| Formula | Space group | Functional | Mean atomic volume [Å^3/atom] |
|---|---|---|---|
| YRuZn4 | F-43m | PET-OMAD-S (machine-learned potential) | 15.0 |
| BiSb3Te6 | C2 | PET-OMat-S (machine-learned potential) | 33.5 |
| τ-manganese aluminum | - | DFT-LDA | 12.3 |
| NiCoAl4 | P3m1 | MS-B86bl | 13.6 |